DFT results

Formula	Symmetry	Case	Theory	Remark	Result	measured
Be	#194	-	r2SCAN meta-GGA	-	density of electronic states g(E) within roughly 0.4 eV on either side of the Fermi level 0.063 states/eV per atom	-
ThCr2Si2-type BaRu2As2	#139	neutral barium vacancy (V_Ba), 25 atoms/cell	DFT-LDA	-	density of electronic states g(E) within roughly 0.4 eV on either side of the Fermi level 0.470 states/eV per atom	-
Ti2GeSi3	#3	bismuth on the germanium site (Bi_Ge) (site 1 of 2), 1-in-6 replacement	r2SCAN+SOC	-	density of electronic states g(E) within roughly 0.4 eV on either side of the Fermi level 0.328 states/eV per atom	-
bcc Fe	#229	-	DFT-LDA	-	density of electronic states g(E) within roughly 0.4 eV on either side of the Fermi level 1.054 states/eV per atom; near-E_F spin polarization 31.90 %; maximum atom-resolved spin moment 2.171 Bohr magnetons	ordered moment = 2.2 μB (bcc, for Fe, 0 K, neutron diffraction)
TiNbB2	#38	tantalum on the titanium site (Ta_Ti), 1-in-7 replacement	DFT (PBEsol)	doubtful: it relaxed to a cell whose proportions differ from the given one's by over 8%	density of electronic states g(E) within roughly 0.4 eV on either side of the Fermi level 0.378 states/eV per atom	-
TaMoS2Se2	#187	neutral selenium antisite on the molybdenum site (Se_Mo), 24 atoms/cell	rev-vdW-DF2	-	density of electronic states g(E) within roughly 0.4 eV on either side of the Fermi level 0.520 states/eV per atom	-
TaNb2P3	#187	neutral phosphorus vacancy (V_P) (next to 3 Nb and 3 Ta), 24 atoms/cell	vdW-DF-cx	-	density of electronic states g(E) within roughly 0.4 eV on either side of the Fermi level 0.406 states/eV per atom	-
WReS2Se2	Pm	-	DFT (PBE)	-	density of electronic states g(E) within roughly 0.4 eV on either side of the Fermi level 0.392 states/eV per atom	-
A15 Ti3Sb	-	phosphorus on the antimony site (P_Sb), 12.5% P substitution	DFT (PBE)	-	density of electronic states g(E) within roughly 0.4 eV on either side of the Fermi level 1.433 states/eV per atom	-
Ta3Nb2C5	C2/m	-	WC	-	density of electronic states g(E) within roughly 0.4 eV on either side of the Fermi level 0.327 states/eV per atom	-
RuO2	P42/mnm	neutral Ru vacancy, 24-atom cell	DFT (PBEsol)	-	density of electronic states g(E) within roughly 0.4 eV on either side of the Fermi level 0.538 states/eV per atom	-
Sn3Si5	P3m1	-	DFT (PBE)	doubtful	density of electronic states g(E) within roughly 0.4 eV on either side of the Fermi level 0.168 states/eV per atom	-
Hf8C5	R-3m	Ta substituting for Hf (3-fold site), 3.12% Ta	DFT (PBE)	doubtful: the average over energy may be far from the value at the Fermi level itself, and can even change the other way	density of electronic states g(E) within roughly 0.4 eV on either side of the Fermi level 0.373 states/eV per atom	-
TiSnS4	#10	-	DFT (PBE)	-	density of electronic states g(E) within roughly 0.4 eV on either side of the Fermi level 0.199 states/eV per atom	-
Si4Ge3Sn	#156	neutral silicon vacancy (V_Si) (next to 1 Ge and 3 Sn), 32 atoms/cell	DFT (PBE)	-	density of electronic states g(E) within roughly 0.4 eV on either side of the Fermi level 0.172 states/eV per atom	-
WMoTe4	#11	neutral tungsten vacancy (V_W), 24 atoms/cell	PBE+D3(BJ)	-	density of electronic states g(E) within roughly 0.4 eV on either side of the Fermi level 0.484 states/eV per atom	-